r²SCAN+rVV10 run on Sb_4 on clean GaAs(110), lowest heaped or upright form finished: shortest intracluster Sb–Sb distance = 2.86 Å, d_min(As_surf) = 2.60 Å, Σq_Bader over the cluster atoms = 0.18 e, total Hirshfeld spin moment of the cluster = 0.0 μB, binding energy of the cluster to the surface, relative to the free cluster in the same frozen geometry (positive if bound) = 4.06 eV